Calculated properties

Formula & Functional & Remark & Formation energy (against CH4(g) and H2(g)) [eV] \\
\hline
CH$_{3}$C(C)C(C)CHCHCC adsorbed on the Ru (0001) facet & RPBE//rev-vdW-DF2 & the same calculation in rev-vdW-DF2 missed its lab check & 11.65 \\